Calculated properties

With DFT-r2SCAN, we obtain for an O atom (bonded to 1 Ga and 2 Zn; to 1 Ga and 3 Zn without the defect; 2.95 Å from the defect) at an O vacancy (charge +2; the missing O was bonded to 2 Ga and 1 Zn; nearest metals Zn at 2.4 Å, Ga at 2.5 Å, Ga at 2.8 Å, Ga at 2.9 Å and Zn at 3.3 Å) in amorphous Ga-Zn oxide (Ga:Zn = 2:1) (remark: not checked against measurements; a learned potential made the glass; without the cell's charged background, about 0.2 eV higher per unit of positive charge; with the core hole its sign may differ) an O 1s XPS binding energy shift (initial-state approximation) referenced to the mean of all O sites in the defect-free film of -0.50 eV and an O 1s BE shift (initial state only, same atom, defective minus pristine) of -0.33 eV.
Calculations on an O atom (bonded to 1 Ga and 2 Zn; 2.72 Å from the defect) at interstitial H (charge +1; as a hydroxyl; nearest metals Zn at 2.5 Å, Ga at 2.5 Å, Zn at 2.5 Å, Zn at 2.6 Å and Ga at 2.8 Å) in amorphous gallium-zinc oxide (1:1 Ga:Zn) with DFT-r2SCAN (remark: not checked against measurements; a learned potential made the glass; includes a lasting rearrangement of the glass; without the cell's charged background, about 0.2 eV higher per unit of positive charge; with the core hole its sign may differ) yield an O 1s XPS binding energy shift (initial-state approximation) referenced to the mean of all O sites in the defect-free film of -0.55 eV and an O 1s BE shift (initial state only, same atom, defective minus pristine) of -0.07 eV.